Computed values

r2SCAN run on tetragonal Sr2BaS3 [I4/mmm, No. 139] finished: heat of formation = -2.4 eV/atom
r2SCAN run on cubic Rh2MgGe [Fm-3m, No. 225] finished: heat of formation = -0.6 eV/atom
r2SCAN run on monoclinic MoV2O8 [Cm, No. 8] finished: heat of formation = -2.3 eV/atom
PBE run on orthorhombic CeSi [Cmcm, No. 63] finished: heat of formation = -0.7 eV/atom